At the PBE level, neutral interstitial N (N_{i}) in phenacite-type Ge3N4 (28-atom cell, Ge-rich) (remark: doubtful: it includes the strain energy of another functional's geometry) shows a formation energy of 4.36 eV. At the MACE-MPA-0 (machine-learned potential) level, a neutral O interstitial in YScN2 (Pmmn) (32-atom cell, from the pure elements) shows a formation energy of -0.08 eV. At the vdW-DF2 level, a neutral O-site vacancy (VO) (next to 2 Mg and 4 Ni) in monoclinic MgNiO2 (C2/m) (24-atom cell, from the pure elements) (remark: doubtful: it includes the strain energy of another functional's geometry) shows a formation energy of 3.83 eV. At the PET-OMAD-S (machine-learned potential) level, a neutral Ge-site vacancy (VGe) (next to 4 Si) in orthorhombic Ge2Si (F222) (under -1% of biaxial strain in the (110) plane ({100} on the underlying cubic axes), 30-atom cell, Si-rich) shows a formation energy of 2.94 eV. At the PBE level, a neutral Ga interstitial in GaAlN2 (P3m1) (32-atom cell, from the pure elements) (remark: doubtful: it includes the strain energy of another functional's geometry) shows a formation energy of 10.13 eV. At the r2SCAN level, a neutral As-site vacancy (VAs) (site 3 of 4) in monoclinic In5NAs4 (Cm) (30-atom cell, from the pure elements) shows a formation energy of 2.33 eV. At the PBE level, a neutral Ga-on-Cd antisite (GaCd) in rhombohedral Cd2InGa3O8 (R-3m) (28-atom cell, from the pure elements) (remark: doubtful: the cell, or its vacuum, may be too small for this result) shows a formation energy of -0.50 eV. According to PBEsol, a neutral Si vacancy in FeSi-type OsSi (P213) (32-atom cell, Si-rich) has a formation energy of 2.82 eV. At the SevenNet-l3i5 (machine-learned potential) level, neutral interstitial N (N_{i}) in cubic Al3GaN4 (Pm-3m) (32-atom cell, from the pure elements) shows a formation energy of 2.99 eV. At the MACE-MPA-0+D3(BJ) (machine-learned potential) level, a neutral Cd interstitial in CdZn2O3 (Cmc21) (24-atom cell, from the pure elements) shows a formation energy of 3.29 eV. At the PBEsol level, neutral C in an interstitial position (C_{i}) in orthorhombic ZrNbN2 (Pmma) (32-atom cell, from the pure elements) shows a formation energy of 4.70 eV. According to LAK, neutral interstitial Al (Al_{i}) in orthorhombic GaAl4As5 (Imm2) (30-atom cell, from the pure elements) (remark: doubtful: it includes the strain energy of another functional's geometry) has a formation energy of 4.72 eV. According to LDA, a neutral B interstitial in ZrSiS (P4/nmm) (24-atom cell, from the pure elements) has a formation energy of 3.31 eV. According to PBE, a neutral Si-site vacancy (VSi) (6-fold site) in rhombohedral GeSi5N8 (R-3m) (28-atom cell, from the pure elements) (remark: doubtful: it includes the strain energy of another functional's geometry) has a formation energy of 8.80 eV. According to PBE, a neutral Sb vacancy in GaSb (P3m1) (36-atom cell, Sb-rich) (remark: doubtful: it includes the strain energy of another functional's geometry) has a formation energy of 2.03 eV. At the PBEsol level, neutral C in an interstitial position (C_{i}) in rhombohedral Sb (32-atom cell, from the pure elements) shows a formation energy of 3.57 eV.